ScN (P63mc), on the lattice of InN | LDA (VWN) | calculated lowest direct bandgap 2.793 eV [observed: unstrained ScN (rock-salt, Fm-3m): smallest direct gap 2.1 eV]
Mg2SnZnO4 (I4mm) | HSE06 hybrid DFT | calculated lowest direct bandgap 3.508 eV